## (100) tetragonal ErOs₂Si₂ surface (I4/mmm), 4.1 Å thick
PBEsol results
net magnetization: 0.58 μB/atom

## Ti3SiC (Pnma)
r2SCAN+D3(BJ)-ATM results
V/N: 13.3 Å^3/atom